* Cu (space group #225), complex of an interstitial H atom and a substitutional S_Cu defect, 108-site supercell, pair distance 2.49 Å, no shared host neighbors, H coordinated to 5 Cu: r²SCAN displacement of S off the lattice site 0.48 Å